Simulation summary

a-InGaZnO4, Ga atom (bonded to 5 O; 2.60 Å from the defect) at an O vacancy holding two H (charge +2; as one H on metal and a hydroxyl; the missing O was bonded to 3 In and 1 Zn; nearest metals Zn at 1.7 Å, In at 2.2 Å, In at 2.3 Å, In at 2.5 Å and Zn at 3.0 Å) by LAK on r²SCAN geometries (remark: such values missed their lab check; a learned potential made the glass) → ⁷¹Ga quadrupolar coupling constant C_Q 12.7 MHz
orthorhombic Pca2_1 HfO2 with Y and Si on 12.5% and 6.25% of the cation sites and compensating V_O on 3.12% of the O sites, zero external stress, one Hf26Y4Si2O62 SQS supercell, one domain, index 1 for the long axis and 3 for the polar axis, pointing along P relative to fluorite by r²SCAN+rVV10 (remark: the polar phase is strongly distorted; functionals disagree widely) → electronic (clamped-ion) part of the piezoelectric coefficient e33 0.43 C m⁻², internal-strain term of e33 -2.01 C m⁻²
polar Pca2₁ phase of HfO2 with 6.25 cat.% La and compensating vacancies on 1.56% of O sites, zero stress, single Hf30La2O63 SQS cell, homogeneous polarization switching with polar and spacer layers interchanged by DFT-PBEsol (remark: not checked against measurements; another path to the same state is lower) → ferroelectric switching barrier 79.2 meV per formula unit
wurtzite CoO(0001) with 5.7 bridging OH per nm² (a model of native cobalt oxide), reaction [C5H7O2]* + MoCl5 → Cl* + [C5H7O2]MoCl4* at a full inhibitor layer of acetylacetone (enol) (bound by Hacac + OH* → C5H7O2* + H2O; 2.8 per nm²), less one molecule per cell,, cell footprint 1.40 nm², gas pressure set to 10 Pa by transition-state theory on rev-vdW-DF2//r²SCAN+rVV10 (remark: not checked against measurements; its electronic state is in doubt; this method nearly closes the oxide's gap; with estimated vibrations) → log10(r_fwd / s⁻¹) per site at 400 °C, reverse reaction neglected 4.0
69° asymmetric boundary joining the (-7 -1 -4) and (-1 -2 3) faces of two theta-CuAl2 grains by DFT (r2SCAN) (remark: not checked against measurements; a lower structure may exist) → grain boundary energy 0.42 J/m2
SiClI3 adsorbed on Si-terminated MnP-type RhSi(011) (axes b < a < c) by rev-vdW-DF2 (remark: some starts fell apart, so it may be short-lived) → change in zero-point energy upon adsorption 0 eV, Bader charge on the adsorbate (net) 0.03 e, Δφ on adsorption at 1.58 nm² per adsorbate -0.24 eV, maximum harmonic vibrational wavenumber of the adsorbate 517 cm-1
silicon (100) surface, 2×1 dimer reconstruction, with one hydrogen atom on each dimer atom, reaction Ru(tmm)(CO)3 → Ru(tmm)(CO)2* + CO (Ru(tmm)(CO)3 = tricarbonyl(trimethylenemethane)ruthenium), cell footprint 1.18 nm², gas pressure set to 10 Pa by transition-state theory on r²SCAN+rVV10 (remark: not checked against measurements; with estimated vibrations) → E_a for desorption of the gaseous product (Arrhenius, 250 °C) 0.12 eV, lg(A/s⁻¹), desorption of the gaseous product, T = 250 °C 12.7, base-10 logarithm of the product desorption rate constant in s⁻¹ at 250 °C 11.5
GaSb (gallium(III) antimonide) [F-43m], intrinsic stacking fault (ISF) on (111), 2% biaxial tensile strain in the plane by DFT (r2SCAN) (remark: not checked against measurements) → fault energy per unit area 61.1 mJ/m²
reaction Ni(CH2CHCH2)(Cp)* → Ni(Cp)* + CH2CHCH2* on Si-terminated NiSi2(111) by harmonic transition-state theory on optB88-vdW//rev-vdW-DF2 (remark: the same calculation in rev-vdW-DF2 missed its lab check on barriers; DFT didn't follow the whole path) → log10 k_f(200 °C) in s⁻¹ 11.4, log10 k_f(300 °C) in s⁻¹ 11.8, log10 k_f(400 °C) in s⁻¹ 12.2, log10 of the backward rate constant in site⁻¹ s⁻¹ at 300 °C and unit coverages 2.4, log₁₀ of the surface reaction probability per collision from the gas phase at 300 °C 0.0
amorphous HfO2 with 6.7×10¹⁴ OH/cm², reaction imidazole → N2C3H3* + H* (by N-H scission), cell footprint 1.19 nm², gas pressure set to 10 Pa by transition-state theory on optB88-vdW//r²SCAN+rVV10 (remark: r2SCAN+rVV10 missed its lab check on sticking probabilities; one patch of a glass that a learned potential made; with estimated vibrations) → log10(k/s⁻¹) from the adsorbed state at 250 °C 6.5
bare tungsten(110), reaction [S]* + Hf(MeCp)2Me(OMe) → Me* + [S]Hf(MeCp)2(OMe)* (Hf(MeCp)2Me(OMe) = methoxo(methyl)bis(methylcyclopentadienyl)hafnium) at a full inhibitor layer of butanethiol (bound by BuSH → C4H9* + S* + ½ H2; 2.7 per nm²), cell footprint 1.48 nm², gas pressure set to 10 Pa by transition-state theory on rev-vdW-DF2//r²SCAN+rVV10 (remark: not checked against measurements; from a constrained structure, not a true saddle; the product can fall back, so it assumes a further step that takes 1 s; with estimated vibrations) → log10 of the site-normalized net reaction rate in s⁻¹ at 150 °C, with competing channels neglected -22.5, log10 of the site-normalized net reaction rate in s⁻¹ at 250 °C, with competing channels neglected -21.5, log10 of the site-normalized net reaction rate in s⁻¹ at 350 °C, with competing channels neglected -20.8
interface of SiO2 on Si0.5Ge0.5(001) (strained to match Si) with a nearby Si dangling bond whose three back bonds go to Ge, O and Si, 0.7 Å into the Si0.5Ge0.5 from interface 2, total charge +1, reaction: Si-H → bare Si + H in a nearby bond by r²SCAN + transition-state theory with a kT/h prefactor (remark: one path at one site in one model; the products have a lower arrangement; the same calculation in HSE06 missed its lab check) → zero-point-corrected log10 of the reverse reaction rate in s⁻¹ at 125 °C 10.8, zero-point-corrected log10 of the reverse reaction rate in s⁻¹ at 400 °C 11.9